DFT results

Crystal & Case & Method & Remark & Result \\
\hline
hydroxylated monoclinic HfO2(-111), with 2.3 terminal OH and 2.3 bridging OH per nm² & C atom (bonded to 3 H and B; one of 2 alike) of intact adsorbed BMe3, coverage 0.76 per nm² & r2SCAN ΔSCF on r2SCAN+rVV10 geometries & not checked against measurements & core-level C 1s binding-energy shift (relative to C bonded to 3 H and B in gaseous BMe3) -1.97 eV; initial-state part of the C 1s shift (relative to C bonded to 3 H and B in gaseous BMe3) -0.85 eV; final-state (screening) part of the C 1s shift (relative to C bonded to 3 H and B in gaseous BMe3) -1.12 eV \\
bare α-Al$_{2}$O$_{3}$ (0001) substrate & C atom (in CO; bonded to O, and to Al of the surface) of the adsorbed product of the step CCTBA → CO* + C11H10Co2O5* (CCTBA dissociates at its Co-C bond), adsorbed at a surface density of 0.73 × 10¹⁴ per cm² & HSE06 ΔSCF on r2SCAN+rVV10 geometries & not checked against measurements; the product may have lower forms; less sure, as electrons probably drifted into a level that the hole pulls down; functionals disagree widely & core-level C 1s binding-energy shift (relative to C bonded to O and Co in gaseous CCTBA, a mean over 6 such atoms) 0.69 eV \\
low-cristobalite SiO$_{2}$ (101) facet terminated by single silanols at 4.9/nm² & C atom (bonded to 3 C and Al; one of 3 alike) of intact adsorbed Al(tBu)3, adsorbed at a surface density of 0.61 × 10¹⁴ per cm² & HSE06 ΔSCF on r2SCAN+rVV10 geometries & not checked against measurements & core-level C 1s binding-energy shift (relative to C bonded to 3 C and Al in gaseous Al(tBu)3) -0.82 eV \\